First-principles data

Within PBEsol, Si replacing Al at the coincidence interface between Al3Sc(111) and Ru(0001) (one impurity atom per 0.87 nm², near-coincidence match of 3:13 surface cells, in-plane rotation 16.1°, misfit accommodated by straining the ruthenium 2.7% and 2.7%) (remark: the same calculation in r2SCAN missed its lab check; an idealized interface, with no sites tried inside the Ru; the conductor would break within itself first) is found to have a Rice-Wang change in work of separation per solute atom, solute on the Ru fracture surface (negative if embrittling) of 0.20 eV.

Within RPBE, interfacial Th in the Ir(111)/N-TaN(0001) coincidence interface (N-terminated TaN, WC structure type) (A = 1.02 nm² per solute, coincidence lattice of 16:13 surface meshes, azimuthal rotation 13.9°, TaN strained by 2.7% and 2.7%) (remark: the same calculation in r2SCAN missed its lab check; an idealized interface, with no sites tried inside the TaN; the fracture surfaces are metastable) is found to have a free-surface minus interface segregation energy per solute atom (Rice-Wang, negative = embrittling), with the solute on the TaN fracture surface of -0.20 eV.

Within r²SCAN, B at the Ru/TiN coincidence phase boundary, (0001) plane of Ru against the Ti-terminated (111) plane of TiN (A = 1.01 nm² per solute, coincidence lattice of 16:13 surface meshes, azimuthal rotation 13.9°, TiN strained by 0.3% and 0.3%) (remark: this method missed its lab check; an idealized interface, with no sites tried inside the TiN; the conductor would break within itself first) is found to have a Rice-Wang change in work of separation per solute atom, solute on the Ru fracture surface (negative if embrittling) of -0.12 eV and a ΔW_sep (solute on the Ru fracture surface) of -0.02 J/m^2.

Bi-doped Au Σ5 (310)[001] symmetric tilt grain boundary (fcc) (1 solute atom per 0.54 nm²) was studied in RPBE (remark: only its sign in r2SCAN was checked against measurements), where its Δ(2γ_int) per solute atom in the Rice-Wang model, solute at its most stable site on either fracture surface (negative = embrittling) equals -0.43 eV.